Calculated properties

Crystal & Space group & Functional & Result \\
\hline
PbPtCrO6 & P-31c & r2SCAN shifted to the HSE06 gap & RI at 589 nm (polarization ⊥ c) 3.56; refractive index for 589 nm light polarised parallel to the c-axis 3.12 \\
Ba2CuMo2F14 & C2/c & r2SCAN+U shifted to the HSE06 gap & refractive index at 589 nm at 27° to the c axis 1.63; refractive index at 589 nm for light polarized at 23° to a 1.65; refractive index along the b axis at 589 nm 1.65 \\
CsSrVS4 & P21/m & r2SCAN+rVV10 shifted to the HSE06 gap & refractive index at 589 nm at 38° to the c axis 2.41; refractive index along the b axis at 589 nm 2.55; refractive index at 589 nm for light polarized at 18° to a 2.56 \\
Ba2Ag2ThSe5 & C2/m & r2SCAN+rVV10 shifted to the HSE06 gap & index of refraction for a-polarized light (589 nm) 2.74; n(589 nm, E ⊥ ab) 2.79; refractive index along the b axis at 589 nm 2.84 \\
AgGaP2S6 & C2 & r2SCAN+rVV10 shifted to the HSE06 gap & n(589 nm, E ⊥ ab) 2.45; refractive index along the b axis at 589 nm 2.93; index of refraction for a-polarized light (589 nm) 2.93 \\
SrAlSbO5 & C2/c & r2SCAN shifted to the HSE06 gap & refractive index at 589 nm at 16° to the c axis 1.76; refractive index at 589 nm for light polarized at 40° to a 1.78; refractive index along the b axis at 589 nm 1.80 \\
InTa3O9 & P21/m & r2SCAN shifted to the HSE06 gap & refractive index at 589 nm at 19° to the c axis 2.19; refractive index at 589 nm for light polarized at 21° to a 2.24; refractive index along the b axis at 589 nm 2.25 \\
Fr2AgNiF6 & I4/mmm & r2SCAN+U shifted to the HSE06 gap & RI at 589 nm (polarization ⊥ c) 2.91; refractive index for 589 nm light polarised parallel to the c-axis 1.74 \\
FrTiCl3 & C2/m & r2SCAN+U+rVV10 shifted to the HSE06 gap & index of refraction for a-polarized light (589 nm) 1.80; refractive index along the b axis at 589 nm 1.81; refractive index for 589 nm light polarised parallel to the c-axis 2.03 \\
CsAg2HfF8 & C2/m & r2SCAN shifted to the HSE06 gap & refractive index for 589 nm light polarised parallel to the c-axis 1.12; refractive index along the b axis at 589 nm 1.47; n(589 nm) for E ⊥ bc 1.64 \\
Li4InSbO6 & C2 & r2SCAN shifted to the HSE06 gap & n(589 nm, E ⊥ ab) 1.82; index of refraction for a-polarized light (589 nm) 1.85; refractive index along the b axis at 589 nm 1.85 \\
Bi3GaTe6 & Cmc21 & r2SCAN shifted to the HSE06 gap with spin–orbit coupling & index of refraction for a-polarized light (589 nm) 3.41; refractive index along the b axis at 589 nm 3.59; refractive index for 589 nm light polarised parallel to the c-axis 3.60 \\
Ba2MnTe3 & Pnma & r2SCAN+rVV10 shifted to the HSE06 gap & index of refraction for a-polarized light (589 nm) 2.76; refractive index along the b axis at 589 nm 2.79; refractive index for 589 nm light polarised parallel to the c-axis 2.78 \\
K3Yb(PO4)2 & C2/m & r2SCAN shifted to the HSE06 gap & refractive index at 589 nm at 42° to the c axis 1.56; refractive index along the b axis at 589 nm 1.57; refractive index at 589 nm for light polarized at 41° to a 1.58 \\
ordered W0.5Mo0.5S2 & Cmm2 & r2SCAN+rVV10 shifted to the HSE06 gap & index of refraction for a-polarized light (589 nm) 4.49; refractive index along the b axis at 589 nm 3.00; refractive index for 589 nm light polarised parallel to the c-axis 4.44 \\
NiScTeO6 & P42nm & r2SCAN+U shifted to the HSE06 gap & RI at 589 nm (polarization ⊥ c) 2.76; refractive index for 589 nm light polarised parallel to the c-axis 3.15 \\
KSbS3 & P21 & r2SCAN+rVV10 shifted to the HSE06 gap & refractive index along the b axis at 589 nm 2.43; refractive index at 589 nm at 20° to the c axis 2.57; refractive index at 589 nm for light polarized at 22° to a 2.86 \\
Cu2CoB2O6 & P21/c & r2SCAN+U shifted to the HSE06 gap & refractive index at 589 nm for light polarized at 23° to a 1.79; refractive index at 589 nm at 27° to the c axis 2.01; refractive index along the b axis at 589 nm 2.12 \\
C7H4Cu2N6 & P212121 & r2SCAN+rVV10 shifted to the HSE06 gap & index of refraction for a-polarized light (589 nm) 1.95; refractive index along the b axis at 589 nm 2.10; refractive index for 589 nm light polarised parallel to the c-axis 2.14 \\
Rb3AgF6 & P21/c & r2SCAN shifted to the HSE06 gap & refractive index at 589 nm at 61° to the c axis 1.61; refractive index at 589 nm for light polarized at 26° to a 1.61; refractive index along the b axis at 589 nm 1.62 \\
CoFeF5 & Immm & r2SCAN+U shifted to the HSE06 gap & index of refraction for a-polarized light (589 nm) 1.58; refractive index along the b axis at 589 nm 1.57; refractive index for 589 nm light polarised parallel to the c-axis 1.63 \\
Cs2IF & P4/nmm & r2SCAN shifted to the HSE06 gap with spin–orbit coupling & RI at 589 nm (polarization ⊥ c) 1.70; refractive index for 589 nm light polarised parallel to the c-axis 1.69 \\
Ca3AlTi2Si3O14F & P-1 & r2SCAN shifted to the HSE06 gap & refractive index at 589 nm at 44° to the c axis 1.84; refractive index at 589 nm for light polarized at 44° to a 1.85; refractive index along the b axis at 589 nm 1.96 \\
K6Ti2O7 & P21/c & r2SCAN shifted to the HSE06 gap & refractive index along the b axis at 589 nm 1.68; refractive index at 589 nm at 49° to the c axis 1.70; refractive index at 589 nm for light polarized at 16° to a 1.72 \\